{"compound": "HfNbRuZn", "space_group": "I4/mmm", "method": "WC", "N(E) within ~0.2 eV of EF [states/eV per atom]": 0.803}
{"compound": "HfTaWMo", "space_group": "Pm", "method": "rev-vdW-DF2", "N(E) within ~0.2 eV of EF [states/eV per atom]": 0.983, "mean Fermi speed [10⁵ m/s]": 4.293}
{"compound": "Ta8Al", "space_group": "I4/mmm", "system": "biaxially strained by -1% in the (001) plane", "method": "r2SCAN+SOC", "N(E) within ~0.2 eV of EF [states/eV per atom]": 0.956, "strain energy per atom [meV/atom]": 2.209, "mean in-plane stress σ∥ (positive = tensile) [GPa]": -2.131}
{"compound": "ordered Sn0.25Si0.75", "space_group": "P-6m2", "system": "-0.5% axial strain in the [0001] direction", "method": "mBEEF", "N(E) within ~0.2 eV of EF [states/eV per atom]": 0.061, "strain energy per atom [meV/atom]": 0.298, "stress along the uniaxial loading direction (positive for tension) [GPa]": -0.928}
{"compound": "Zr2RuSi2", "space_group": "Immm", "method": "LDA", "N(E) within ~0.2 eV of EF [states/eV per atom]": 0.585}
{"compound": "Nb3Rh2Pt", "space_group": "P4/mmm", "method": "OFR2", "N(E) within ~0.2 eV of EF [states/eV per atom]": 0.838}
{"compound": "Sc3RuGa3Ge2", "space_group": "P-62m", "method": "HSE06", "N(E) within ~0.2 eV of EF [states/eV per atom]": 0.189}
{"compound": "VSnS3Te", "space_group": "P3m1", "method": "LDA", "N(E) within ~0.2 eV of EF [states/eV per atom]": 0.679, "near-EF spin polarization [%]": 32.63, "highest spin magnetic moment among all atomic sites [μB]": 1.117}
{"compound": "MgPt5", "space_group": "Cmmm", "system": "+0.75% axial strain in the [100] direction", "method": "mBEEF", "N(E) within ~0.2 eV of EF [states/eV per atom]": 0.737}
{"compound": "Zr4PdAg", "space_group": "Cmmm", "method": "HSE06", "N(E) within ~0.2 eV of EF [states/eV per atom]": 0.337}
{"compound": "ordered Hf0.5Ti0.5SeTe", "space_group": "Pm", "system": "biaxially strained by +0.5% in the (100) plane", "method": "r2SCAN+D3(BJ)", "N(E) within ~0.2 eV of EF [states/eV per atom]": 0.278, "strain energy per atom [meV/atom]": 0.408, "mean in-plane stress σ∥ (positive = tensile) [GPa]": 0.562}
{"compound": "NbMo2CrO6", "space_group": "R3", "method": "PBEsol", "remark": "doubtful", "N(E) within ~0.2 eV of EF [states/eV per atom]": 0.367, "near-EF spin polarization [%]": -18.30, "G_VRH [GPa]": 63.26, "Young's modulus E in the Hill approximation [GPa]": 173.8, "elastic stiffness c11 [GPa]": 245.8, "elastic stiffness c12 [GPa]": 183.2}
{"compound": "MoP2", "space_group": "C2/m", "system": "biaxially strained by -3% in the (001) plane", "method": "WC", "remark": "doubtful: the average over energy may be far from the value at the Fermi level itself, and can even change the other way", "N(E) within ~0.2 eV of EF [states/eV per atom]": 0.205}
{"compound": "Mg6ZnAl", "space_group": "Amm2", "method": "LDA", "N(E) within ~0.2 eV of EF [states/eV per atom]": 0.362}
{"compound": "CaMg2Cu2", "space_group": "I4/mmm", "method": "MS1", "N(E) within ~0.2 eV of EF [states/eV per atom]": 0.446}
{"compound": "hcp Fe", "system": "strained +0.75% in shear between [0001] and [1-100]", "method": "r²SCAN", "N(E) within ~0.2 eV of EF [states/eV per atom]": 1.147, "mean Fermi speed [10⁵ m/s]": 3.829, "strain energy per atom [meV/atom]": 0.314, "shear stress component [GPa]": 1.370}